Computed values

## CH₃CH₂I* → C₂H₅* + I* on ethylbenzene-precovered Ru(0001) (1.3 molecules/nm²), 1.59 nm² cell, PhEt: ethylbenzene
harmonic transition-state theory on rev-vdW-DF2 results
remark: this method missed its lab check on clean surfaces' barriers
log10 of the forward rate constant in s⁻¹ (200 °C): 10.0
log10 of the forward rate constant in s⁻¹ (300 °C): 10.6
log10 of the forward rate constant in s⁻¹ (400 °C): 11.0
log10 of the backward rate constant in s⁻¹ (300 °C, per site at unit coverages): -2.3

## HfZrO4 (Pc), Al on Hf's site next to interstitial H, polar orthorhombic phase, Hf and Zr in alternate (001) planes, charge +1, spin 1/2, about C1 symmetry, nucleus: O with 2 Hf at 2.06 to 2.13 Å and 1 Zr at 2.19 Å, 2.59 Å from the atom with the most spin
HSE06 results
remark: a lower, rearranged state exists
isotropic ¹⁷O hyperfine coupling a: -12.2 MHz
axial ¹⁷O hyperfine coupling b (A∥ = a + 2b): -13.7 MHz
quadrupole coupling eQVzz/h of ¹⁷O: 0.83 MHz
field-gradient asymmetry η: 0.87
net spin on the atom (in its Voronoi cell): 0.078 electrons
net s spin on the atom (in its PAW sphere): 0.002 electrons